Calculated properties

Within DFT-HSE06, GeNiO$_2$ [P1] is found to have a theoretical min. direct gap of 1.803 eV.
AgCuPd$_7$Sn$_3$ [Imm2] was studied in DFT-r2SCAN, where its density of electronic states g(E) within roughly 0.4 eV on either side of the Fermi level equals 0.374 states/eV per atom.
AgHfZn$_2$ [Fm$\bar{3}$m] was studied in DFT-HSE06, where its density of electronic states g(E) within roughly 0.2 eV on either side of the Fermi level equals 0.409 states/eV per atom, its average v$_F$ equals 5.833 10⁵ m/s, its polycrystalline shear modulus in the Voigt-Reuss-Hill approximation equals 39.82 GPa, its Hill-averaged Young's modulus equals 106.3 GPa, its elastic stiffness coefficient c$_{11}$ equals 135.3 GPa and its elastic stiffness coefficient c$_{12}$ equals 92.61 GPa.
Within EAM (force field), AlCoCu [P3m1] is found to have an elastic stiffness coefficient c$_{44}$ of 30.51 GPa, a Poisson's ratio ν$_H$ in the Hill approximation of 0.341, a polycrystalline longitudinal sound velocity of 4.539 km s⁻¹, an isotropic aggregate V$_S$ of 2.232 km s⁻¹ and a Θ$_D$ (elastic) of 316.6 K.